Q: What does r²SCAN give for ZrTiO4 (Pmc21)?
A: The energy at which optical absorption first reaches 10 per micrometre is 3.716 eV, the reflectance R at λ = 589 nm is 16.28 %, the refractive index at 589 nm is 2.353, the 589 nm extinction coefficient is 0.000 and the refractive index at 193 nm is 2.448.
As measured, ZrTiO4 (Pbcn) has a refractive index of 2.2 (film, at 500 nm).

Task: estimate the M11 result for Ba2Sr2PbGeS8 (Pm).
Answer: energy at which optical absorption first reaches 10 per micrometre 6.835 eV, reflectance R at λ = 589 nm 9.437 %, refractive index at 589 nm 1.887, 589 nm extinction coefficient 0.000, refractive index at 193 nm 2.224 and 193 nm extinction coefficient 0.000